| Compound | Symmetry | Case | Theory | Remark | Result |
|---|---|---|---|---|---|
| α-molybdenum disilicide | I4/mmm, tetragonal | r2SCAN structure | r2SCAN meta-GGA | - | a-axis ρ₀λ figure of merit in the constant-mean-free-path approximation 64.6 ×10⁻¹⁶ Ω m²; (ρ₀λ)_c, constant mean free path 50.0 ×10⁻¹⁶ Ω m²; resistivity × mean free path (constant MFP, based on direction-averaged conductivity) 58.9 ×10⁻¹⁶ Ω m² |
| Rh2CaP2 | I4/mmm, tetragonal | r2SCAN structure | r²SCAN + SOC | - | a-axis ρ₀λ figure of merit in the constant-mean-free-path approximation 30.5 ×10⁻¹⁶ Ω m²; (ρ₀λ)_c, constant mean free path 12.7 ×10⁻¹⁶ Ω m²; resistivity × mean free path (constant MFP, based on direction-averaged conductivity) 20.8 ×10⁻¹⁶ Ω m² |
| Cu2LuSi2 | I4/mmm, tetragonal | r2SCAN structure | LAK | - | a-axis ρ₀λ figure of merit in the constant-mean-free-path approximation 18.2 ×10⁻¹⁶ Ω m²; (ρ₀λ)_c, constant mean free path 18.9 ×10⁻¹⁶ Ω m²; resistivity × mean free path (constant MFP, based on direction-averaged conductivity) 18.5 ×10⁻¹⁶ Ω m² |
| CaNiN | P42/mmc | - | RPBE | not checked against measurements | a-axis ρ₀λ figure of merit in the constant-mean-free-path approximation 9.73 ×10⁻¹⁶ Ω m²; (ρ₀λ)_c, constant mean free path 386 ×10⁻¹⁶ Ω m²; product of bulk resistivity and electron mean free path, averaged over current directions, with constant mean free path 14.4 ×10⁻¹⁶ Ω m² |